Calculated properties

| Formula | Space group | Functional | L* | CIELAB a* | b* value | CIELAB chroma C* |
|---|---|---|---|---|---|---|
| Mg2HfZr4 | Cmmm | DFT-r2SCAN | 83 | 2 | 3 | 4 |
| Mg2Pd5ZnB2 | P4/mbm | DFT-r2SCAN | 79 | 4 | 4 | 6 |
| NbV5Rh2 | P-4m2 | DFT-r2SCAN | 86 | -1 | 6 | 6 |
| BaRh | Pnma | DFT-r2SCAN | 77 | 0.00 | 3 | 3 |